With DFT-PBEsol, we obtain for Si4Y3Zn2 (0 0 1) [C2/m] (15.7 Å thick film) an electronic DOS in a window of about ±0.2 eV centered on the Fermi energy of 0.361 states/eV per atom.
With r2SCAN+D3(BJ), we obtain for AlTi5Zn2 (1 0 0) [I4/mmm] (4.0 Å thick film) a work function of 3.79 eV.
Calculations on a neutral Cu interstitial in CsKZn2As2 [P-3m1] (24-atom cell, from the pure elements) with DFT-PBEsol (remark: doubtful) yield an E_f of 1.65 eV.
With DFT-HSE06, we obtain for TaW [P-1] an electronic DOS in a window of about ±0.4 eV centered on the Fermi energy of 0.604 states/eV per atom.
With DFT-PBEsol, we obtain for a neutral Cd interstitial in MgCdSSe [Cm] (36-atom cell, from the pure elements) an E_f of 2.53 eV.
With DFT-HSE06, we obtain for F at the O position in Nb6O [C2/m] (1 of 4 replaced) a substitution energy E_sub of 2.38 eV.
With DFT-PBEsol, we obtain for inverse perovskite Ba3OPb [Pm-3m] a speed of sound (longitudinal, polycrystalline) of 3.388 km s⁻¹, a polycrystalline transverse sound velocity of 2.022 km s⁻¹ and a θD^el of 209.9 K.
Calculations on CrFe4Ir [F-43m] with DFT-r2SCAN yield an a of 6.770 Å.
With PBEsol+SOC, we obtain for a (001) slab of InSn2 (around 7 angstroms thick, outermost tin swapped out for lead) a calculated energy band gap of 0.00 eV.
Calculations on CaHg2 (11-20) [P6/mmm] (9.8 Å thick film) with r2SCAN+D3(BJ)-ATM+SOC yield a work function of 3.93 eV.
Calculations on Au2MgMn (1 1 0) [P4/mmm] (6.8 Å thick film) with mBEEF yield an electronic DOS in a window of about ±0.2 eV centered on the Fermi energy of 0.368 states/eV per atom and a maximum local spin moment of 4.324 μ_B.
Calculations on the (010) surface of Sn5BiSe6 [C2/m] (18.6 Å film) with DFT-HSE06 (remark: doubtful: it includes the strain energy of another functional's geometry) yield a surface energy σ of 0.22 J/m².
With TM, we obtain for Ge at the Se position (site 2 of 2) in NbSe2 [P6_3/mmc] (1 of 32 replaced) an electronic DOS in a window of about ±0.4 eV centered on the Fermi energy of 0.619 states/eV per atom.
Calculations on Ag4Al5Ni [Pm] with BEEF-vdW yield an electronic DOS in a window of about ±0.4 eV centered on the Fermi energy of 0.305 states/eV per atom.
With TASK, we obtain for neutral Al on the Sc site (site 4 of 4) in AlN8Sc4Y3 [P2] (32-atom supercell) a calculated width of the largest electronic gap close to EF of 1.233 eV and a calculated energy separation between the highest filled and lowest empty states of 1.233 eV.
Calculations on Cl6InLi2Rb (11-20) [R-3] (9.6 Å thick film) with HSEsol+SOC yield a valence band maximum below the vacuum level of 8.28 eV.
Calculations on Al3GaIn4Zr8 [I4/mmm] with PET-MAD-S 1.6 (machine-learned potential) yield a volume of 20.5 Å³/atom.
With r2SCAN+D4, we obtain for a neutral interstitial O atom in Al8NP7 [P-4m2] (vs. pure elements, 64 atoms/cell) (remark: doubtful: it includes the strain energy of another functional's geometry) an E_f of -2.32 eV.
With DFT-r2SCAN, we obtain for the (100) surface of InGa2As2Sb [Imm2] (6.3 Å film) a valence band maximum below the vacuum level of 4.98 eV.
With DFT-r2SCAN, we obtain for Ca2Rh2Fe2As3P [C2] (remark: doubtful: it relaxed to a cell whose proportions differ from the given one's by over 8%) a volume of 17.3 Å³/atom.
With HLE17, we obtain for ordered AlP0.6As0.4 (1 0 0) [C2] (13.2 Å thick film) an E_vac − E_CBM of 5.28 eV.
Calculations on LiNaTe [P4/nmm] with PET-OMAD-S (machine-learned potential) yield a ΔHf of -0.99 eV atom⁻¹.
Calculations on L10 IrNb with HISS yield an electronic DOS in a window of about ±0.4 eV centered on the Fermi energy of 0.676 states/eV per atom.
With DFT-r2SCAN, we obtain for Ag4Al2La (1 0 0) [I4/mmm] (10.4 Å thick film) a work function of 3.83 eV.
Calculations on Pd at the Nb position in D022 Al3Nb (1 of 9 replaced) with DFT-PBEsol yield a substitution energy E_sub of 0.73 eV.
With DFT-PBEsol, we obtain for CaInNSr (0 0 1) [Cmcm] (14.8 Å thick film) a surface energy σ of 0.64 J/m².
With DFT-HSE06, we obtain for Pb at the Ge position in scheelite GeHfO4 (1 of 4 replaced) an a of 4.946 Å, a c of 10.55 Å, an average distance from the dopant site to its 4 nearest neighbors of 2.017 Å and a volume change per atom of 4.306 %.
Calculations on O4Sc4Se4Ti (1 1 0) [C2/m] (10.1 Å thick film) with DFT-PBEsol yield a valence band maximum below the vacuum level of 5.42 eV.
With HSE12s, we obtain for AuPdSn (1 1 0) [I4mm] (7.5 Å thick film) (remark: doubtful: it includes the strain energy of another functional's geometry) a surface energy σ of 0.57 J/m².
With vdW-DF-cx, we obtain for a neutral Ga vacancy in Ga2AlBN4 [P-42m] (32-atom cell) a total spin magnetic moment of the cell of 3 μ_B and a maximum local spin moment of 0.428 μ_B.
Calculations on BeCN2 (1 1 0) [I-42d] (13.6 Å thick film) with DFT-r2SCAN yield a surface energy σ of 0.32 J/m².
Calculations on a neutral interstitial Li atom in F3Lu [Pm-3m] (32-atom supercell) with DFT-PBEsol yield a total spin magnetic moment of the cell of 1 μ_B and a maximum local spin moment of 0.018 μ_B.